Simulation summary

- β-Si$_3$N$_4$ (0001) with surface densities of 6.0 nm⁻² for NH$_2$ and 6.0 nm⁻² for NH, surface N atom (bonded to 2 H and Si, and to Hf of the adsorbate; donating an H bond to N; level with the adsorbate-free surface's top heavy atom) beside intact adsorbed HfCl4, coverage 0.67 per nm²: PBEsol ΔSCF on r²SCAN+rVV10 geometries (remark: its lab check passed, but had no case like this) binding energy E$_b$ of the nitrogen 1s level with respect to the vacuum level of the surface without adsorbates (calibrated to one measured line) 402.64 eV, binding energy offset of the nitrogen 1s photoemission peak from the substrate's own peak 2.09 eV
- α-cristobalite SiO2(101) with 4.9 single silanols per nm², N atom (in C6H20HfN3O3Zr; bonded to 2 C and Zr; one of 3 alike) of the adsorbed product of the step Hf-O-H* + Zr(NMe2)4 → Hf-O-Zr(NMe2)3* + HNMe2 (earlier: HfCl4 binds at O-H and loses Cl as HCl, then H2O replaces the grafted group's Cl with OH, releasing HCl (three times)), coverage 0.61 per nm²: HSE06 ΔSCF on r²SCAN+rVV10 geometries (remark: its lab check passed, but had no case like this; the product may have lower forms) binding energy E$_b$ of the nitrogen 1s level with respect to the vacuum level of the surface without adsorbates (calibrated to one measured line) 403.00 eV